Simulation summary

* cobalt-doped o-Hf$_{0.5}$Zr$_{0.5}$O$_2$ (Pbcn), dopant content 3.12% of cation sites, compensating oxygen-vacancy content 1.56% of oxygen sites, relaxed lattice parameters and positions (zero stress), one Zr$_{16}$Hf$_{15}$CoO$_{63}$ SQS, no configurational averaging: r²SCAN+rVV10 mean Bader charge of Co 1.38 e, mean Bader charge of Hf 2.73 e, mean Bader charge of Zr 2.69 e, mean Bader charge of O -1.36 e